{"compound": "2H-WS2", "space_group": "P63/mmc", "system": "Hf on W's site", "method": "DD-RSH-CAM", "0–0 transition energy for electron capture starting from charge state -1 [eV]": 0.83, "lattice relaxation energy for electron capture by the -1 charge state [eV]": 0.01, "Eem (radiative e⁻ capture, initial charge -1) [eV]": 0.81, "FWHM at 300 K of the luminescence from electron capture by a centre of charge -1 [eV]": 0.06}
{"compound": "α-aluminium trifluoride", "space_group": "No. 167", "system": "Y_Al center", "method": "DD-RSH-CAM", "0–0 transition energy for electron capture starting from charge state +1 [eV]": 12.14, "lattice relaxation energy for electron capture by the +1 charge state [eV]": 2.72, "avg. phonon energy (e⁻ capture at q = +1) [meV]": 57, "lower limit on the Huang–Rhys factor for electron capture by a center of charge +1": 48.0, "configuration-coordinate crossing-point barrier for electron capture by the +1 charge state [eV]": 8.16, "Eem (radiative e⁻ capture, initial charge +1) [eV]": 9.42}
{"compound": "YAl3N4", "space_group": "No. 8", "system": "Mo_Al center, an ordered alloy, on the 2a site with 4 N neighbours at a mean 1.95 Å", "method": "HSE06", "zero-phonon line energy E_ZPL for capture of a hole by the defect with charge +1 [eV]": 2.06, "lattice reorganization energy λ (h⁺ capture, initial q = +1) [eV]": 1.23, "mean phonon energy ħω for hole capture at q = +1 [meV]": 58, "classical energy barrier for hole capture by multiphonon emission at charge +1 [eV]": 0.14, "emission peak energy for radiative hole capture in charge state +1 [eV]": 0.83, "photoluminescence linewidth at 300 K for recombination of a valence-band hole with the defect in charge state +1 [eV]": 0.70}
{"compound": "2H-tungsten(IV) selenide", "space_group": "No. 194", "system": "Ti_W center", "method": "DD-RSH-CAM", "remark": "this method missed its lab check on levels", "zero-phonon line energy E_ZPL for capture of a hole by the defect with charge -2 [eV]": 0.81, "lattice reorganization energy λ (h⁺ capture, initial q = -2) [eV]": 0.02, "emission peak energy for radiative hole capture in charge state -2 [eV]": 0.80, "photoluminescence linewidth at 300 K for recombination of a valence-band hole with the defect in charge state -2 [eV]": 0.07}
{"compound": "4H-carborundum", "space_group": "No. 186", "system": "Ta_i center", "method": "r2SCAN with HSE06 band edges", "remark": "a lower state may be missing", "zero-phonon line energy E_ZPL for capture of a hole by the defect with charge +1 [eV]": 1.75, "lattice reorganization energy λ (h⁺ capture, initial q = +1) [eV]": 0.33, "mean phonon energy ħω for hole capture at q = +1 [meV]": 90, "S (Huang–Rhys, lower bound) for h⁺ capture at q = +1": 3.6, "classical energy barrier for hole capture by multiphonon emission at charge +1 [eV]": 1.55, "photoluminescence linewidth at 300 K for recombination of a valence-band hole with the defect in charge state +1 [eV]": 0.42}
{"compound": "tetragonal lead(II) titanate", "space_group": "No. 99", "system": "W_i center", "method": "r2SCAN with HSE06 band edges", "remark": "a lower state may be missing; an unsure finite-size correction; the guest may have taken a host atom's site", "zero-phonon line energy E_ZPL for capture of a hole by the defect with charge +5 [eV]": 1.73, "lattice reorganization energy λ (h⁺ capture, initial q = +5) [eV]": 0.88, "mean phonon energy ħω for hole capture at q = +5 [meV]": 67, "S (Huang–Rhys, lower bound) for h⁺ capture at q = +5": 13.1, "classical energy barrier for hole capture by multiphonon emission at charge +5 [eV]": 0.21, "photoluminescence linewidth at 300 K for recombination of a valence-band hole with the defect in charge state +5 [eV]": 0.62}
{"compound": "h-boron nitride", "space_group": "No. 194", "system": "As_B center", "method": "HSE06", "remark": "a charge may not be stable", "0–0 transition energy for electron capture starting from charge state +1 [eV]": 4.66, "lattice relaxation energy for electron capture by the +1 charge state [eV]": 0.84, "avg. phonon energy (e⁻ capture at q = +1) [meV]": 94, "lower limit on the Huang–Rhys factor for electron capture by a center of charge +1": 9.0, "configuration-coordinate crossing-point barrier for electron capture by the +1 charge state [eV]": 4.31, "Eem (radiative e⁻ capture, initial charge +1) [eV]": 3.82}
{"compound": "zinc monoselenide", "system": "Al_i center", "method": "r2SCAN with HSE06 band edges", "remark": "a lower state may be missing; the guest may have taken a host atom's site", "zero-phonon line energy E_ZPL for capture of a hole by the defect with charge +1 [eV]": 1.22, "lattice reorganization energy λ (h⁺ capture, initial q = +1) [eV]": 0.45, "mean phonon energy ħω for hole capture at q = +1 [meV]": 32, "S (Huang–Rhys, lower bound) for h⁺ capture at q = +1": 13.9, "classical energy barrier for hole capture by multiphonon emission at charge +1 [eV]": 0.33, "photoluminescence linewidth at 300 K for recombination of a valence-band hole with the defect in charge state +1 [eV]": 0.38}
{"compound": "IGZO", "space_group": "No. 160", "system": "B_Ga center", "method": "HSE06", "0–0 transition energy for electron capture starting from charge state +1 [eV]": 1.99, "lattice relaxation energy for electron capture by the +1 charge state [eV]": 1.11, "avg. phonon energy (e⁻ capture at q = +1) [meV]": 46, "lower limit on the Huang–Rhys factor for electron capture by a center of charge +1": 24.0, "configuration-coordinate crossing-point barrier for electron capture by the +1 charge state [eV]": 0.18, "Eem (radiative e⁻ capture, initial charge +1) [eV]": 0.88}
{"compound": "GeSi3", "space_group": "No. 115", "system": "Sr_Si center, an ordered alloy, on the 2g site with 2 Si + 2 Ge neighbours at a mean 2.38 Å", "method": "HSE06", "remark": "a charge may not be stable; this method missed its lab check on levels", "zero-phonon line energy E_ZPL for capture of a hole by the defect with charge -1 [eV]": 0.63, "lattice reorganization energy λ (h⁺ capture, initial q = -1) [eV]": 0.05, "emission peak energy for radiative hole capture in charge state -1 [eV]": 0.57, "photoluminescence linewidth at 300 K for recombination of a valence-band hole with the defect in charge state -1 [eV]": 0.12}
{"compound": "disilicon dinitride oxide", "space_group": "No. 36", "system": "Ti_i center", "method": "DD-RSH-CAM", "remark": "a lower state may be missing; this method missed its lab check on levels", "zero-phonon line energy E_ZPL for capture of a hole by the defect with charge +1 [eV]": 4.98, "lattice reorganization energy λ (h⁺ capture, initial q = +1) [eV]": 0.82, "mean phonon energy ħω for hole capture at q = +1 [meV]": 82, "S (Huang–Rhys, lower bound) for h⁺ capture at q = +1": 9.9, "classical energy barrier for hole capture by multiphonon emission at charge +1 [eV]": 5.31, "emission peak energy for radiative hole capture in charge state +1 [eV]": 4.16}
{"compound": "gallium monoarsenide", "system": "Ti_i center", "method": "HSE06", "remark": "a lower state may be missing; this method missed its lab check on levels", "0–0 transition energy for electron capture starting from charge state +2 [eV]": 0.80, "lattice relaxation energy for electron capture by the +2 charge state [eV]": 0.12, "avg. phonon energy (e⁻ capture at q = +2) [meV]": 24, "lower limit on the Huang–Rhys factor for electron capture by a center of charge +2": 5.1, "configuration-coordinate crossing-point barrier for electron capture by the +2 charge state [eV]": 0.91, "Eem (radiative e⁻ capture, initial charge +2) [eV]": 0.67}
{"compound": "2H-moly disulfide", "space_group": "No. 194", "system": "La_Mo center", "method": "r2SCAN+rVV10 with HSE06 band edges", "remark": "the carriers may be the host's own; not converged with the cell's size; this method missed its lab check on levels", "0–0 transition energy for electron capture starting from charge state 0 [eV]": 1.06, "lattice relaxation energy for electron capture by the 0 charge state [eV]": 0.02, "FWHM at 300 K of the luminescence from electron capture by a centre of charge 0 [eV]": 0.07}
{"compound": "zinc blende GeSi", "system": "Mg_Ge center", "method": "r2SCAN with HSE06 band edges", "remark": "a charge may not be stable", "0–0 transition energy for electron capture starting from charge state 0 [eV]": 0.67, "lattice relaxation energy for electron capture by the 0 charge state [eV]": 0.09, "avg. phonon energy (e⁻ capture at q = 0) [meV]": 37, "lower limit on the Huang–Rhys factor for electron capture by a center of charge 0": 2.5, "configuration-coordinate crossing-point barrier for electron capture by the 0 charge state [eV]": 0.87, "FWHM at 300 K of the luminescence from electron capture by a centre of charge 0 [eV]": 0.18}
{"compound": "ZrO2", "space_group": "P42/nmc", "system": "Bi on Zr's site", "method": "r2SCAN with HSE06 band edges", "remark": "this method missed its lab check on levels", "0–0 transition energy for electron capture starting from charge state +1 [eV]": 3.43, "lattice relaxation energy for electron capture by the +1 charge state [eV]": 0.99, "avg. phonon energy (e⁻ capture at q = +1) [meV]": 75, "lower limit on the Huang–Rhys factor for electron capture by a center of charge +1": 13.2, "configuration-coordinate crossing-point barrier for electron capture by the +1 charge state [eV]": 1.51, "FWHM at 300 K of the luminescence from electron capture by a centre of charge +1 [eV]": 0.67}
{"compound": "2H-molybdenum(IV) selenide", "system": "H_i center", "method": "DD-RSH-CAM", "remark": "not checked against measurements", "zero-phonon line energy E_ZPL for capture of a hole by the defect with charge 0 [eV]": 0.91, "lattice reorganization energy λ (h⁺ capture, initial q = 0) [eV]": 0.36, "mean phonon energy ħω for hole capture at q = 0 [meV]": 42, "S (Huang–Rhys, lower bound) for h⁺ capture at q = 0": 8.6, "classical energy barrier for hole capture by multiphonon emission at charge 0 [eV]": 0.21, "emission peak energy for radiative hole capture in charge state 0 [eV]": 0.54}
{"compound": "zinc blende aluminum monophosphide", "space_group": "No. 216", "system": "C_i center", "method": "DD-RSH-CAM", "remark": "a lower state may be missing; this method missed its lab check on levels", "0–0 transition energy for electron capture starting from charge state +1 [eV]": 1.52, "lattice relaxation energy for electron capture by the +1 charge state [eV]": 0.35, "avg. phonon energy (e⁻ capture at q = +1) [meV]": 68, "lower limit on the Huang–Rhys factor for electron capture by a center of charge +1": 5.1, "configuration-coordinate crossing-point barrier for electron capture by the +1 charge state [eV]": 0.99, "Eem (radiative e⁻ capture, initial charge +1) [eV]": 1.17}
{"compound": "β-trisilicon tetranitride", "system": "As_i center", "method": "DD-RSH-CAM", "remark": "a lower state may be missing; this method missed its lab check on levels", "zero-phonon line energy E_ZPL for capture of a hole by the defect with charge 0 [eV]": 3.48, "lattice reorganization energy λ (h⁺ capture, initial q = 0) [eV]": 1.08, "mean phonon energy ħω for hole capture at q = 0 [meV]": 72, "classical energy barrier for hole capture by multiphonon emission at charge 0 [eV]": 1.33, "emission peak energy for radiative hole capture in charge state 0 [eV]": 2.40, "photoluminescence linewidth at 300 K for recombination of a valence-band hole with the defect in charge state 0 [eV]": 0.70}
{"compound": "hexagonal molybdenum(IV) telluride", "system": "Ti_Mo center", "method": "HSE06", "remark": "this method missed its lab check on levels", "zero-phonon line energy E_ZPL for capture of a hole by the defect with charge -2 [eV]": 0.73, "lattice reorganization energy λ (h⁺ capture, initial q = -2) [eV]": 0.07, "emission peak energy for radiative hole capture in charge state -2 [eV]": 0.66, "photoluminescence linewidth at 300 K for recombination of a valence-band hole with the defect in charge state -2 [eV]": 0.14}
{"compound": "ScAl7N8", "space_group": "Cm", "system": "interstitial P, an ordered alloy", "method": "HSE06", "remark": "a lower state may be missing; this method missed its lab check on levels", "zero-phonon line energy E_ZPL for capture of a hole by the defect with charge -1 [eV]": 3.55, "lattice reorganization energy λ (h⁺ capture, initial q = -1) [eV]": 1.46, "emission peak energy for radiative hole capture in charge state -1 [eV]": 2.08, "photoluminescence linewidth at 300 K for recombination of a valence-band hole with the defect in charge state -1 [eV]": 0.72}
{"compound": "tetragonal germanium(IV) oxide", "system": "Si_Ge center", "method": "DD-RSH-CAM", "0–0 transition energy for electron capture starting from charge state +1 [eV]": 4.18, "lattice relaxation energy for electron capture by the +1 charge state [eV]": 1.51, "avg. phonon energy (e⁻ capture at q = +1) [meV]": 68, "lower limit on the Huang–Rhys factor for electron capture by a center of charge +1": 22.0, "configuration-coordinate crossing-point barrier for electron capture by the +1 charge state [eV]": 1.19, "Eem (radiative e⁻ capture, initial charge +1) [eV]": 2.67}
{"compound": "aluminium arsenide", "system": "Mn_Al center", "method": "HSE06", "remark": "this method missed its lab check on levels", "0–0 transition energy for electron capture starting from charge state 0 [eV]": 1.61, "lattice relaxation energy for electron capture by the 0 charge state [eV]": 0.17, "avg. phonon energy (e⁻ capture at q = 0) [meV]": 39, "lower limit on the Huang–Rhys factor for electron capture by a center of charge 0": 4.2, "configuration-coordinate crossing-point barrier for electron capture by the 0 charge state [eV]": 3.14, "Eem (radiative e⁻ capture, initial charge 0) [eV]": 1.45}
{"compound": "rutile tin(IV) oxide", "space_group": "No. 136", "system": "Ni_Sn center", "method": "r2SCAN with HSE06 band edges", "remark": "this method missed its lab check on levels", "zero-phonon line energy E_ZPL for capture of a hole by the defect with charge -1 [eV]": 2.01, "lattice reorganization energy λ (h⁺ capture, initial q = -1) [eV]": 0.66, "mean phonon energy ħω for hole capture at q = -1 [meV]": 64, "S (Huang–Rhys, lower bound) for h⁺ capture at q = -1": 10.3, "classical energy barrier for hole capture by multiphonon emission at charge -1 [eV]": 0.70, "photoluminescence linewidth at 300 K for recombination of a valence-band hole with the defect in charge state -1 [eV]": 0.53}
{"compound": "aluminium nitride", "system": "Al-site vanadium", "method": "DD-RSH-CAM", "remark": "this method missed its lab check on levels", "0–0 transition energy for electron capture starting from charge state +1 [eV]": 4.01, "lattice relaxation energy for electron capture by the +1 charge state [eV]": 0.95, "avg. phonon energy (e⁻ capture at q = +1) [meV]": 97, "lower limit on the Huang–Rhys factor for electron capture by a center of charge +1": 9.7, "configuration-coordinate crossing-point barrier for electron capture by the +1 charge state [eV]": 2.47, "Eem (radiative e⁻ capture, initial charge +1) [eV]": 3.06}
{"compound": "ferroelectric lithium metaniobate", "system": "B_Li center", "method": "r2SCAN with HSE06 band edges + a polaron self-interaction correction", "zero-phonon line energy E_ZPL for capture of a hole by the defect with charge +1 [eV]": 4.15, "lattice reorganization energy λ (h⁺ capture, initial q = +1) [eV]": 0.77, "mean phonon energy ħω for hole capture at q = +1 [meV]": 90, "S (Huang–Rhys, lower bound) for h⁺ capture at q = +1": 8.5, "classical energy barrier for hole capture by multiphonon emission at charge +1 [eV]": 3.69, "photoluminescence linewidth at 300 K for recombination of a valence-band hole with the defect in charge state +1 [eV]": 0.64}
{"compound": "alpha-Al2O3", "space_group": "R-3c", "system": "Ba on Al's site", "method": "r2SCAN with HSE06 band edges + a polaron self-interaction correction", "remark": "this method missed its lab check on levels", "0–0 transition energy for electron capture starting from charge state 0 [eV]": 5.61, "lattice relaxation energy for electron capture by the 0 charge state [eV]": 1.27, "avg. phonon energy (e⁻ capture at q = 0) [meV]": 89, "lower limit on the Huang–Rhys factor for electron capture by a center of charge 0": 14.3, "configuration-coordinate crossing-point barrier for electron capture by the 0 charge state [eV]": 3.69, "FWHM at 300 K of the luminescence from electron capture by a centre of charge 0 [eV]": 0.82}
{"compound": "zinc blende boron monophosphide", "system": "Ti_i center", "method": "r2SCAN with HSE06 band edges", "remark": "a lower state may be missing", "0–0 transition energy for electron capture starting from charge state +2 [eV]": 1.54, "lattice relaxation energy for electron capture by the +2 charge state [eV]": 0.08, "avg. phonon energy (e⁻ capture at q = +2) [meV]": 65, "lower limit on the Huang–Rhys factor for electron capture by a center of charge +2": 1.2, "configuration-coordinate crossing-point barrier for electron capture by the +2 charge state [eV]": 6.90, "FWHM at 300 K of the luminescence from electron capture by a centre of charge +2 [eV]": 0.18}
{"compound": "InAl7N8", "space_group": "No. 8", "system": "W_i center, an ordered alloy", "method": "DD-RSH-CAM", "remark": "a lower state may be missing; this method missed its lab check on levels", "zero-phonon line energy E_ZPL for capture of a hole by the defect with charge +2 [eV]": 2.65, "lattice reorganization energy λ (h⁺ capture, initial q = +2) [eV]": 0.64, "mean phonon energy ħω for hole capture at q = +2 [meV]": 82, "S (Huang–Rhys, lower bound) for h⁺ capture at q = +2": 7.8, "classical energy barrier for hole capture by multiphonon emission at charge +2 [eV]": 1.58, "emission peak energy for radiative hole capture in charge state +2 [eV]": 2.01}
{"compound": "1T-hafnium(IV) sulfide", "space_group": "No. 164", "system": "P_S center", "method": "HSE06", "remark": "not checked against measurements", "0–0 transition energy for electron capture starting from charge state 0 [eV]": 1.29}
{"compound": "ceria (ceric oxide)", "space_group": "No. 225", "system": "H_i center", "method": "HSE06", "remark": "not checked against measurements", "zero-phonon line energy E_ZPL for capture of a hole by the defect with charge 0 [eV]": 2.92, "lattice reorganization energy λ (h⁺ capture, initial q = 0) [eV]": 0.82, "mean phonon energy ħω for hole capture at q = 0 [meV]": 63, "S (Huang–Rhys, lower bound) for h⁺ capture at q = 0": 12.9, "classical energy barrier for hole capture by multiphonon emission at charge 0 [eV]": 1.36, "emission peak energy for radiative hole capture in charge state 0 [eV]": 2.11}
{"compound": "hafnium zirconate", "space_group": "No. 4", "system": "C_Hf center, an ordered alloy", "method": "r2SCAN with HSE06 band edges", "remark": "a charge may not be stable", "zero-phonon line energy E_ZPL for capture of a hole by the defect with charge -3 [eV]": 4.64, "lattice reorganization energy λ (h⁺ capture, initial q = -3) [eV]": 1.23, "mean phonon energy ħω for hole capture at q = -3 [meV]": 81, "classical energy barrier for hole capture by multiphonon emission at charge -3 [eV]": 2.37, "photoluminescence linewidth at 300 K for recombination of a valence-band hole with the defect in charge state -3 [eV]": 0.78}
{"compound": "wurtzite ZnO", "space_group": "P63mc", "system": "Mn on Zn's site", "method": "r2SCAN with HSE06 band edges", "remark": "this method missed its lab check on levels", "zero-phonon line energy E_ZPL for capture of a hole by the defect with charge 0 [eV]": 1.41, "lattice reorganization energy λ (h⁺ capture, initial q = 0) [eV]": 0.61, "mean phonon energy ħω for hole capture at q = 0 [meV]": 42, "S (Huang–Rhys, lower bound) for h⁺ capture at q = 0": 14.5, "classical energy barrier for hole capture by multiphonon emission at charge 0 [eV]": 0.26, "photoluminescence linewidth at 300 K for recombination of a valence-band hole with the defect in charge state 0 [eV]": 0.46}